First-principles data

We ran r2SCAN+U on CuNi<sub>9</sub>O<sub>10</sub> in P-1 and found that its valence band effective density of states N<sub>v</sub> at room temperature is 5.8e+20 cm⁻³, its spacing between the uppermost valence band and the next one of like spin is 0.86 eV and its energy separation between the spin-up and spin-down valence-band maxima is 0.80 eV.
We ran r2SCAN+rVV10 on B<sub>2</sub>Se<sub>4</sub>Sr in R-3 and found that its ΔH<sub>f</sub> is -0.8 eV atom⁻¹.